DFT results

GGA-PBEsol gives CrMoAs2(110) surface in Pmc2_1, orthorhombic (11.6 Å film) an average nearest-neighbour interatomic distance of 2.417 angstrom, a geometric slab thickness excluding atomic radii of 10.71 angstrom and a shortest nearest-neighbor distance of 2.365 angstrom.
HSE12 gives the (100) surface of InAlAsSb in Pmn21 (6.5 Å film) a calculated smallest valence-to-conduction band gap at the same k-point of 1.952 eV.
rev-vdW-DF2 predicts that the point defect Vac_Au (q = 0) in Pd2AuAgSn4 in P-3m1, trigonal (32-atom cell, from the pure elements) (remark: doubtful: it includes the strain energy of another functional's geometry) has an E_f of 0.60 eV.
GGA-PBEsol gives Fr3HBrF in C2/m, monoclinic (remark: doubtful: the cell and its end members may not have kept one structure) a ΔE_mix vs. P-3m1 Fr3HF2 and P-3m1 Fr3HBr2 of 46.86 meV atom⁻¹.